DFT results

crystal; case; theory; remark; core-level Ta 4f7/2 binding energy (from the Fermi level, calibrated to one measured line) [eV]; core-level Ta 4f7/2 binding-energy shift (relative to the substrate's own line) [eV]
clean (110) surface of tantalum; "surface Ta atom (bonded to 10 Ta, and to O of the adsorbate; level with the adsorbate-free surface's top heavy atom; one of 2 alike) beside intact adsorbed acetic acid, coverage 0.81 per nm²"; PBEsol ΔSCF on r2SCAN+rVV10 geometries; at best metastable, as a reacted form is lower; 22.21; 0.64